Formula	Case	Functional	Remark	Result
C2H5* on Ir(111)	1.03 nm² of surface per periodic cell	RPBE//rev-vdW-DF2	-	ΔE_f per adsorbate at 1.0 nm^-2 vs. CH4(g) and H2(g), mean 1.58 eV; ΔE_f per adsorbate at 1.9 nm^-2 vs. CH4(g) and H2(g), mean 1.59 eV; ΔE_f per adsorbate at 2.9 nm^-2 vs. CH4(g) and H2(g), mean 1.59 eV; ΔE_f per adsorbate at 3.9 nm^-2 vs. CH4(g) and H2(g), mean 1.60 eV; ΔE_f per adsorbate at 4.8 nm^-2 vs. CH4(g) and H2(g), mean 1.77 eV; ΔE_f per adsorbate at 5.8 nm^-2 vs. CH4(g) and H2(g), mean 1.96 eV
an adlayer of atomic Br on Si-terminated Mo3Si(110)	1.35 nm² cell	RPBE//rev-vdW-DF2	not checked against measurements; at best metastable in rev-vdW-DF2	mean formation energy per adsorbate at 11.8 per nm², against Br2(g) -0.27 eV
adlayer of MoCp on Si-terminated hexagonal MoSi2(10-11)	1.07 nm² of surface per periodic cell	optB88-vdW//rev-vdW-DF2	not checked against measurements; the surface itself rearranges; at best metastable in rev-vdW-DF2	ΔE_f per adsorbate at 3.7 nm^-2 vs. Mo(s), CH4(g), H2(g), mean 4.60 eV
an adlayer of atomic Cl on Si-terminated NbSi2(10-12)	1.53 nm² cell	rev-vdW-DF2	not checked against measurements; the surface itself rearranges; may be far too high, as forms that rebuild the surface were set aside	mean formation energy per adsorbate at 12.4 per nm², against Cl2(g) -1.59 eV
layer of adsorbed C5H7O2 on a Mo(111) slab	1.55 nm² cell, acac: acetylacetonate	rev-vdW-DF2	not checked against measurements; a forced packing, past saturation	E_f/adsorbate (mean) at 4.5 per nm², gas references CH4, H2O and H2 3.83 eV
an adlayer of atomic N on Ni/Si-terminated NiSi(111)	1.16 nm² cell	rev-vdW-DF2	not checked against measurements; the surface itself rearranges	mean formation energy per adsorbate at 5.2 per nm², against N2(g) -0.68 eV; mean formation energy per adsorbate at 10.4 per nm², against N2(g) -0.67 eV; mean formation energy per adsorbate at 15.5 per nm², against N2(g) -0.43 eV
H-covered TaSi2(10-12) surface with Si termination (atomic H adlayer)	1.53 nm² of surface per periodic cell	r2SCAN+rVV10//rev-vdW-DF2	not checked against measurements; the surface itself rearranges; at best metastable in rev-vdW-DF2	mean formation energy per adsorbate at 23.6 per nm², against H2(g) -0.09 eV
OH overlayer on NiAl(110) with both Al and Ni exposed	0.94 nm² of surface per periodic cell	rev-vdW-DF2	not checked against measurements; the surface itself rearranges	ΔE_f per adsorbate at 12.8 nm^-2 vs. H2O(g) and H2(g), mean -0.94 eV; ΔE_f per adsorbate at 14.9 nm^-2 vs. H2O(g) and H2(g), mean -0.90 eV
an adlayer of CH on Si-terminated NiSi2(111)	1.15 nm² cell	optB88-vdW//rev-vdW-DF2	not checked against measurements; the surface itself rearranges	ΔE_f per adsorbate at 5.2 nm^-2 vs. CH4(g) and H2(g), mean 1.55 eV; ΔE_f per adsorbate at 9.5 nm^-2 vs. CH4(g) and H2(g), mean 1.59 eV; ΔE_f per adsorbate at 10.4 nm^-2 vs. CH4(g) and H2(g), mean 1.69 eV
Ti-covered Al3Ti(110) surface with Al termination (atomic Ti adlayer)	1.4 nm² of surface per periodic cell	optB88-vdW//rev-vdW-DF2	not checked against measurements; the surface itself rearranges; the program warned about an electronic state	E_f per adsorbate at 17.1 nm⁻² (average, referenced to bulk Ti) 0.27 eV; E_f per adsorbate at 17.9 nm⁻² (average, referenced to bulk Ti) 0.27 eV
adlayer of Cp on Si-terminated ZrSi2(021) (axes c < a < b)	1.53 nm² of surface per periodic cell	rev-vdW-DF2	not checked against measurements	ΔE_f per adsorbate at 4.6 nm^-2 vs. CH4(g) and H2(g), mean 5.67 eV; ΔE_f per adsorbate at 5.2 nm^-2 vs. CH4(g) and H2(g), mean 5.88 eV
NH2 overlayer on CoAl(110) with both Al and Co exposed	0.91 nm² of surface per periodic cell	rev-vdW-DF2	not checked against measurements; the program warned about an electronic state	ΔE_f per adsorbate at 6.6 nm^-2 vs. NH3(g) and H2(g), mean -0.54 eV
layer of adsorbed C5H7O2 on a Ru(10-15) slab	1.35 nm² cell, acac: acetylacetonate	rev-vdW-DF2	not checked against measurements; a forced packing, past saturation	E_f/adsorbate (mean) at 5.2 per nm², gas references CH4, H2O and H2 4.68 eV
an adlayer of NH on Rh(111)	1.01 nm² cell	optB88-vdW//rev-vdW-DF2	-	ΔE_f per adsorbate at 1.0 nm^-2 vs. NH3(g) and H2(g), mean -0.24 eV; ΔE_f per adsorbate at 4.0 nm^-2 vs. NH3(g) and H2(g), mean -0.13 eV; ΔE_f per adsorbate at 6.0 nm^-2 vs. NH3(g) and H2(g), mean -0.04 eV; ΔE_f per adsorbate at 7.9 nm^-2 vs. NH3(g) and H2(g), mean 0.09 eV; ΔE_f per adsorbate at 9.9 nm^-2 vs. NH3(g) and H2(g), mean 0.29 eV; ΔE_f per adsorbate at 13.9 nm^-2 vs. NH3(g) and H2(g), mean 0.72 eV
Br-covered Mo5Si3(110) surface with Si termination (atomic Br adlayer)	1.01 nm² of surface per periodic cell	optB88-vdW//rev-vdW-DF2	not checked against measurements	mean formation energy per adsorbate at 8.0 per nm², against Br2(g) -1.66 eV; mean formation energy per adsorbate at 9.0 per nm², against Br2(g) -1.50 eV
layer of SiH adsorbed on the silicon-terminated (210) face of HfSi (indexed with b < c < a)	1.07 nm² of surface per periodic cell	r2SCAN+rVV10//rev-vdW-DF2	not checked against measurements; lies above a mixture of thinner and denser layers in rev-vdW-DF2	ΔE_f per adsorbate at 5.6 nm^-2 vs. SiH4(g) and H2(g), mean -0.39 eV
adlayer of IrCp on Al/Ir-terminated IrAl(110)	1.79 nm² of surface per periodic cell	RPBE//rev-vdW-DF2	not checked against measurements	ΔE_f per adsorbate at 0.6 nm^-2 vs. Ir(s), CH4(g), H2(g), mean 6.43 eV; ΔE_f per adsorbate at 1.1 nm^-2 vs. Ir(s), CH4(g), H2(g), mean 6.40 eV; ΔE_f per adsorbate at 1.7 nm^-2 vs. Ir(s), CH4(g), H2(g), mean 6.48 eV; ΔE_f per adsorbate at 2.2 nm^-2 vs. Ir(s), CH4(g), H2(g), mean 6.53 eV; ΔE_f per adsorbate at 2.8 nm^-2 vs. Ir(s), CH4(g), H2(g), mean 6.79 eV; ΔE_f per adsorbate at 3.4 nm^-2 vs. Ir(s), CH4(g), H2(g), mean 7.03 eV
adlayer of atomic H on Si-terminated IrSi(011) (axes b < a < c)	1.57 nm² of surface per periodic cell	rev-vdW-DF2	not checked against measurements; lies above a mixture of thinner and denser layers in rev-vdW-DF2	mean formation energy per adsorbate at 2.5 per nm², against H2(g) -0.44 eV
adsorbed layer of Cl atoms on Si-terminated tetragonal WSi2(112)	1.24 nm² of surface per periodic cell	optB88-vdW//rev-vdW-DF2	not checked against measurements; the surface itself rearranges	mean formation energy per adsorbate at 6.4 per nm², against Cl2(g) -2.17 eV; mean formation energy per adsorbate at 8.0 per nm², against Cl2(g) -2.02 eV; mean formation energy per adsorbate at 9.6 per nm², against Cl2(g) -1.89 eV; mean formation energy per adsorbate at 10.5 per nm², against Cl2(g) -1.82 eV
atomic Cl adlayer on Mo/N-terminated β-Mo2N(001)	1.08 nm² of surface per periodic cell	rev-vdW-DF2	not checked against measurements	mean formation energy per adsorbate at 0.9 per nm², against Cl2(g) -2.82 eV; mean formation energy per adsorbate at 3.7 per nm², against Cl2(g) -2.81 eV; mean formation energy per adsorbate at 5.6 per nm², against Cl2(g) -2.79 eV; mean formation energy per adsorbate at 6.5 per nm², against Cl2(g) -2.67 eV; mean formation energy per adsorbate at 7.4 per nm², against Cl2(g) -2.55 eV; mean formation energy per adsorbate at 9.3 per nm², against Cl2(g) -2.36 eV
CH3C overlayer on Al3Sc(111) with both Al and Sc exposed	1.16 nm² of surface per periodic cell	r2SCAN+rVV10//rev-vdW-DF2	not checked against measurements; the surface itself rearranges; at best metastable in rev-vdW-DF2	ΔE_f per adsorbate at 10.3 nm^-2 vs. CH4(g) and H2(g), mean 2.52 eV
adlayer of Cp on Sc/Si-terminated ScSi(010) (axes c < a < b)	1.16 nm² of surface per periodic cell	r2SCAN+rVV10//rev-vdW-DF2	not checked against measurements	ΔE_f per adsorbate at 0.9 nm^-2 vs. CH4(g) and H2(g), mean 4.65 eV; ΔE_f per adsorbate at 1.7 nm^-2 vs. CH4(g) and H2(g), mean 4.65 eV; ΔE_f per adsorbate at 2.6 nm^-2 vs. CH4(g) and H2(g), mean 4.75 eV; ΔE_f per adsorbate at 3.4 nm^-2 vs. CH4(g) and H2(g), mean 4.81 eV; ΔE_f per adsorbate at 4.3 nm^-2 vs. CH4(g) and H2(g), mean 5.35 eV; ΔE_f per adsorbate at 5.2 nm^-2 vs. CH4(g) and H2(g), mean 5.67 eV
carbon adatom layer on the CoSi2(110) surface exposing both cobalt and silicon	1.21 nm² of surface per periodic cell	optB88-vdW//rev-vdW-DF2	not checked against measurements; the surface itself rearranges; may be far too high, as forms that rebuild the surface were set aside	ΔE_f per adsorbate at 7.4 nm^-2 vs. CH4(g) and H2(g), mean 2.46 eV; ΔE_f per adsorbate at 8.2 nm^-2 vs. CH4(g) and H2(g), mean 2.48 eV
adlayer of CH3O on Si-terminated PtSi(011) (axes b < a < c)	1.58 nm² of surface per periodic cell	RPBE//rev-vdW-DF2	not checked against measurements; the surface itself rearranges	E_f/adsorbate (mean) at 5.7 per nm², gas references CH4, H2O and H2 0.28 eV; E_f/adsorbate (mean) at 6.3 per nm², gas references CH4, H2O and H2 0.45 eV
an adlayer of atomic N on Si-terminated MnP-type RhSi(011) (axes b < a < c)	1.58 nm² cell	RPBE//rev-vdW-DF2	not checked against measurements; the surface itself rearranges; at best metastable in rev-vdW-DF2	mean formation energy per adsorbate at 13.9 per nm², against N2(g) 1.18 eV
platinum (111) substrate carrying an adsorbed layer of atomic nitrogen	1.29 nm² of surface per periodic cell	optB88-vdW//rev-vdW-DF2	-	mean formation energy per adsorbate at 11.7 per nm², against N2(g) 1.29 eV; mean formation energy per adsorbate at 14.8 per nm², against N2(g) 1.52 eV
atomic Al adsorbed on Al/Ru-terminated RuAl(110)	1.01 nm² of surface per periodic cell	RPBE//rev-vdW-DF2	not checked against measurements; at best metastable in rev-vdW-DF2	E_f per adsorbate at 13.8 nm⁻² (average, referenced to bulk Al) -0.59 eV
Al-terminated θ-CuAl2(001) with an adlayer of H atoms	1.46 nm² of surface per periodic cell	RPBE//rev-vdW-DF2	not checked against measurements	mean formation energy per adsorbate at 21.9 per nm², against H2(g) 0.09 eV
an adlayer of Cp on Si-terminated TiSi(210) (axes b < c < a)	0.97 nm² cell	rev-vdW-DF2	not checked against measurements; the surface itself rearranges	ΔE_f per adsorbate at 2.1 nm^-2 vs. CH4(g) and H2(g), mean 4.64 eV; ΔE_f per adsorbate at 3.1 nm^-2 vs. CH4(g) and H2(g), mean 4.90 eV; ΔE_f per adsorbate at 4.1 nm^-2 vs. CH4(g) and H2(g), mean 5.15 eV
adlayer of Cp on Co/Si-terminated CoSi(100)	1.56 nm² of surface per periodic cell	RPBE//rev-vdW-DF2	not checked against measurements	ΔE_f per adsorbate at 0.6 nm^-2 vs. CH4(g) and H2(g), mean 6.36 eV; ΔE_f per adsorbate at 1.3 nm^-2 vs. CH4(g) and H2(g), mean 6.37 eV; ΔE_f per adsorbate at 1.9 nm^-2 vs. CH4(g) and H2(g), mean 6.42 eV; ΔE_f per adsorbate at 2.6 nm^-2 vs. CH4(g) and H2(g), mean 6.46 eV; ΔE_f per adsorbate at 3.8 nm^-2 vs. CH4(g) and H2(g), mean 7.03 eV; ΔE_f per adsorbate at 4.5 nm^-2 vs. CH4(g) and H2(g), mean 7.33 eV
adsorption layer of NH2 on the (10-11) facet of epsilon-phase TaN with nitrogen termination	1.12 nm² of surface per periodic cell	r2SCAN+rVV10//rev-vdW-DF2	not checked against measurements; the surface itself rearranges; at best metastable in rev-vdW-DF2; a forced packing, past saturation	ΔE_f per adsorbate at 12.5 nm^-2 vs. NH3(g) and H2(g), mean -0.71 eV
surface-bound CH3C on the Ni-terminated (100) plane of delta-phase Ni2Si (unit-cell axes b < a < c)	1.05 nm² of surface per periodic cell	RPBE//rev-vdW-DF2	not checked against measurements; lies above a mixture of thinner and denser layers in rev-vdW-DF2	ΔE_f per adsorbate at 3.8 nm^-2 vs. CH4(g) and H2(g), mean 3.16 eV; ΔE_f per adsorbate at 6.7 nm^-2 vs. CH4(g) and H2(g), mean 3.20 eV